Calculated properties

TiN(001)/a-ZrO2/TiN(001) MIM structure with 5.2 added oxygen atoms per nm², mean line of the regular Ti atoms inside the electrode in a stack / PBEsol on r2SCAN geometries (remark: one small model of the interface) / standard deviation of the initial-state Ti 2p core-level shift across atoms 0.03 eV